Simulation summary

With DFT (r2SCAN), we obtain for Pd8AuGe2 (No. 71) a ħω_p of 4.36 eV, an rms electron group velocity at EF of 5.27 ×10⁵ m/s, a bulk resistivity × electron mean free path of 15.2 ×10⁻¹⁶ Ω m², a lowest Drude plasma frequency of 3.96 eV, a maximum Drude plasma frequency of 4.87 eV and a ρλ along the most favorable axis of 13.6 ×10⁻¹⁶ Ω m².
With DFT (r2SCAN), we obtain for SrYRh2 (No. 123) a ħω_p of 5.48 eV, an rms electron group velocity at EF of 7.85 ×10⁵ m/s, a bulk resistivity × electron mean free path of 13.2 ×10⁻¹⁶ Ω m², a lowest Drude plasma frequency of 5.17 eV, a maximum Drude plasma frequency of 5.63 eV and a ρλ along the most favorable axis of 12.8 ×10⁻¹⁶ Ω m².
With DFT (r2SCAN), we obtain for SrPdCuAl (R3m) a ħω_p of 5.95 eV, an rms electron group velocity at EF of 7.94 ×10⁵ m/s, a bulk resistivity × electron mean free path of 11.9 ×10⁻¹⁶ Ω m², a lowest Drude plasma frequency of 2.98 eV, a maximum Drude plasma frequency of 6.98 eV and a ρλ along the most favorable axis of 8.94 ×10⁻¹⁶ Ω m².
Calculations on Y2Ni3 (No. 43) with DFT (r2SCAN) yield a ħω_p of 1.90 eV, an rms electron group velocity at EF of 1.98 ×10⁵ m/s, a bulk resistivity × electron mean free path of 29.3 ×10⁻¹⁶ Ω m², a lowest Drude plasma frequency of 1.62 eV, a maximum Drude plasma frequency of 2.16 eV and a ρλ along the most favorable axis of 24.7 ×10⁻¹⁶ Ω m².